compound & case & theory & remark & initial-state indium 1s core-electron binding energy minus its mean value in the film without defects [eV] & initial-state ΔBE(In 1s) vs. the same atom without the defect [eV] \\
\hline
InGaZnO$_{4}$ in a low-density amorphous state at 5.53 g/cm³ & In atom (bonded to 4 O; to 6 O without the defect; 2.31 Å from the defect) at an O vacancy holding one H (charge -1; as H on metal; the missing O was bonded to 3 In and 1 Ga; nearest metals Zn at 1.4 Å, In at 1.8 Å, In at 2.3 Å, Ga at 3.0 Å and Ga at 3.5 Å) & r2SCAN & not checked against measurements; a learned potential made the glass; metals trap two of the electrons, and in HSE06 such forms are almost never as stable as charge +1; includes a lasting rearrangement of the glass; without the cell's charged background, about 0.2 eV higher per unit of positive charge; with the core hole its sign may differ & 0.50 & 0.53 \\